compound  space group  system  theory  result
TiSnS2Se2  Pm  at 6 GPa  r²SCAN+D3(BJ)  lattice parameter a 5.483 Å; unit-cell parameter b 3.526 Å; unit-cell edge length c 6.267 Å; mass per unit volume 5.326 g/cm3; average nearest-neighbor distance ⟨d$_{NN}$⟩ 2.480 Å
Sr$_3$Sc$_2$O$_6$ (strontium scandium oxide)  I4/mmm  +2.4% biaxial strain in the (001) plane  r2SCAN  lattice parameter a 4.154 Å; unit-cell edge length c 19.77 Å; mass per unit volume 4.370 g/cm3; average nearest-neighbor distance ⟨d$_{NN}$⟩ 2.145 Å; minimum first-shell distance around Sr 2.395 Å; maximum first-shell bond length around strontium 2.654 Å
Al$_4$P$_3$Sb  R3m  -1.2% uniaxial strain along [0001]  r2SCAN  lattice parameter a 3.997 Å; unit-cell edge length c 38.80 Å; mass per unit volume 2.994 g/cm3; average nearest-neighbor distance ⟨d$_{NN}$⟩ 2.388 Å; minimum first-shell distance around Sb 2.552 Å; maximum first-shell bond length around antimony 2.633 Å
Mg$_4$SnSe$_2$Te$_3$  R3m  +1% biaxial strain in the (0001) plane  r2SCAN  lattice parameter a 4.170 Å; unit-cell edge length c 50.92 Å; mass per unit volume 4.917 g/cm3; average nearest-neighbor distance ⟨d$_{NN}$⟩ 2.917 Å; minimum first-shell distance around Te 2.946 Å; maximum first-shell bond length around tellurium 3.144 Å